Within DFT (r2SCAN), LiBeBO3 (P-1) is found to have a specific heat at constant volume at 298 K of 1.12 J/g·K.
Within DFT (r2SCAN), Cs₃B₆H₁₂S₄Br (P6₃mc) is found to have a specific heat at constant volume at 298 K of 0.485 J/g·K.
Ag₂VO₂(AsO₄) (P1̄) was studied in DFT (r2SCAN), where its specific heat at constant volume at 298 K equals 0.435 J/g·K.
Sr3MnTi2O9 (P-3m1) was studied in r2SCAN+U, where its specific heat at constant volume at 298 K equals 0.531 J/g·K.
Ca₂MgMnSe₄ (P2/m) was studied in DFT (r2SCAN), where its specific heat at constant volume at 298 K equals 0.401 J/g·K.
Within DFT (r2SCAN), Ba₂Si₅N₈ (Pmn2₁) is found to have a specific heat at constant volume at 298 K of 0.438 J/g·K.
Within DFT (r2SCAN), Sc2In4O9 (P-3c1) is found to have a specific heat at constant volume at 298 K of 0.425 J/g·K.
Within DFT (r2SCAN), AgBi₂S₃Cl (P2₁/m) is found to have a specific heat at constant volume at 298 K of 0.253 J/g·K.
Within DFT (r2SCAN), LuTa₃O₉ (Pnma) is found to have a specific heat at constant volume at 298 K of 0.280 J/g·K.
TiNb₃O₆ (R3̄) was studied in r2SCAN+U, where its specific heat at constant volume at 298 K equals 0.449 J/g·K.
Within DFT (r2SCAN), Ta₂Ir₂InSb (I4̄2d) is found to have a specific heat at constant volume at 298 K of 0.145 J/g·K.
Sr₃In(BO₃)₃ (R3̄) was studied in DFT (r2SCAN), where its specific heat at constant volume at 298 K equals 0.491 J/g·K.